{"compound": "V_O+N near the SiO2-on-Si(001) interface (model 3)", "system": "Si side of interface 1, d = 0.3 Å", "method": "HSE", "remark": "one site in one model; a metastable level; includes a wider rearrangement of the stack; its depth differs with its charge; this method missed its lab check", "transition level above valence band of Si (+1/0) [eV]": 0.75}